CdI2-type MgBr2, +1% biaxial strain in the (0001) plane, other dimensions held by LDA (remark: doubtful; without LO-TO splitting) -> highest-frequency Γ mode without LO–TO splitting 310 cm^-1
Sn2RbKO3 in R-3m, -0.8% biaxial strain in the (0001) plane by LDA -> volume per atom 20.5 Å³/atom
NbWTe4, 2D slab by PBEsol -> near-Fermi-level density of states (DOS, window half-width ≈ 0.2 eV) 0.711 states/eV per atom, in-plane ⟨Y2D⟩ 59.02 N/m
CuGeO2 in Cmc21, -1% biaxial strain in the (001) plane by PBE -> lattice parameter a 3.920 Å, lattice parameter b 5.324 Å, lattice parameter c 9.287 Å, density ρ 5.764 g cm⁻³, nearest-neighbor distance averaged over all atoms 1.937 Å, distance from copper to the closest atom in its first coordination shell 1.996 Å
TaScPb2S6 in C2/m, +1% uniaxial strain along [100] by PBE -> lattice parameter a 11.91 Å, lattice parameter b 6.908 Å, lattice parameter c 6.996 Å, density ρ 5.954 g cm⁻³, nearest-neighbor distance averaged over all atoms 2.559 Å, distance from sulfur to the closest atom in its first coordination shell 2.431 Å
Ti2GeSi3 in C2 by PBEsol -> near-Fermi-level density of states (DOS, window half-width ≈ 0.2 eV) 0.368 states/eV per atom
β-Si3N4, +0.5% biaxial strain in the (10-10) plane by GFN1-xTB (tight binding) -> average electron effective mass 1.27 m_e [experiment: Si3N4 (amorphous): electron mass 0.5 m_e (film, approximate value)]
Ta2PdSe6, sheet, +1.6% uniaxial strain in its plane, at right angles to a shortest lattice vector by PBEsol -> near-Fermi-level density of states (DOS, window half-width ≈ 0.2 eV) 0.162 states/eV per atom, total energy per atom referenced to zero strain 2.072 meV atom⁻¹, uniaxial stress as force per unit width (positive for tension) 1.213 N/m
SnAuLu in P63mc, at 4.5 GPa by PBEsol -> lattice parameter a 4.549 Å, lattice parameter c 7.060 Å, density ρ 12.88 g cm⁻³, nearest-neighbor distance averaged over all atoms 2.780 Å, distance from tin to the closest atom in its first coordination shell 2.719 Å, longest Sn bond length in the first coordination shell 3.263 Å
AlGaN2 in P3m1, +2% uniaxial strain along [0001], other dimensions held by GW (G0W0 from PBE) -> calculated bandgap energy 3.89 eV
WVSi4 in Cmmm, +0.5% uniaxial strain along [100] by PET-OMAD-S (machine-learned potential) -> volume per atom 13.0 Å³/atom
NbSSe in P63mc, at 1 GPa by r²SCAN -> near-Fermi-level density of states (DOS, window half-width ≈ 0.2 eV) 0.913 states/eV per atom